Simulation summary

[HSE06] MgAuCu2(100) surface [I4/mmm], slab thickness = 7.7 Å: WF = 4.0 eV
[WC] RuB(10-10) surface [P63/mmc], slab thickness = 12.3 Å: WF = 5.2 eV
[HSE06] Pt2Au, film with its surfaces parallel to the (0001) planes, ~14 Å slab cut parallel to {111} of the cubic parent structure, with Ni occupying the outermost Pt sites (remark: doubtful): WF = 4.1 eV
[HSE06] Co8Cu(001) surface [I4/mmm], slab thickness = 7.0 Å (remark: doubtful: the k-mesh, or the interpolation on it, may be too coarse): WF = 4.1 eV
[LDA] Ag8Sn(001) surface [I4/mmm], slab thickness = 4.1 Å (remark: doubtful): WF = 4.7 eV
[r2SCAN] CoGa2Al6(001) surface [Immm], slab thickness = 18.7 Å: WF = 4.5 eV
[WC] Ag5Al [P-62m], (10-10) surface, 17.1 Å film: WF = 4.3 eV
[PBEsol] La3PAs2(001) surface [Immm], slab thickness = 6.4 Å: WF = 3.4 eV
[r2SCAN] IrAgGe2(100) surface [Pmn21], slab thickness = 7.4 Å: WF = 4.3 eV
[r2SCAN] NbIr(001) surface [Pmma], slab thickness = 9.6 Å (remark: doubtful): WF = 4.0 eV
[r2SCAN] Ta2WB2(100) surface [P4/mbm], slab thickness = 12.1 Å: WF = 4.3 eV
[TM] Ba3Au2Ge4(110) surface [C2/m], slab thickness = 8.3 Å: WF = 3.0 eV
[HSE06] ZrTaC2 [Pmmn], (010) surface, 4.6 Å film: WF = 3.0 eV
[HSE06] YbSn3, film with its surfaces parallel to the (111) planes, ~11 Å thick, outermost Sn replaced by Pb: WF = 3.6 eV
[r2SCAN+rVV10] V3S2 [I4/mmm], two-dimensional crystal, layer count 1: WF = 4.4 eV
[r2SCAN] BaPt2In(10-10) surface [P63/mmc], slab thickness = 8.0 Å: WF = 3.6 eV
[PBEsol] AgCu5(110) surface [P4/mmm], slab thickness = 3.7 Å: WF = 4.8 eV
[r2SCAN] Rh6CoPt2, film with its surfaces parallel to the (100) planes, thickness t ≈ 11 Å (ordered-cell indices), Ir substitution at the outermost Rh sites (remark: doubtful): WF = 5.1 eV
[MS1] Cr2Mn, film with its surfaces parallel to the (0001) planes, ~12 Å slab cut parallel to {111} of the cubic parent structure, with W occupying the outermost Cr sites (remark: doubtful): WF = 3.8 eV
[vdW-DF-cx] Ti3ZnAl [Cmcm], (110) surface, 7.6 Å film: WF = 3.7 eV
[LDA] NbMo4(010) surface [Fmmm], slab thickness = 4.5 Å: WF = 4.4 eV
[HSE06] PtCu2Al2(11-20) surface [P3m1], slab thickness = 6.1 Å: WF = 4.6 eV
[PBEsol] NiCu, film with its surfaces parallel to the (001) planes, ~8 Å slab cut parallel to {10-11} of the hexagonal parent structure, with Co occupying the outermost Cu sites (remark: doubtful: the cells may differ in a second way, such as a distortion that only some of them made, so their differences needn't come from the stated change): WF = 5.0 eV
[r2SCAN] YCu2Ga2(100) surface [P4/nmm], slab thickness = 8.1 Å: WF = 4.1 eV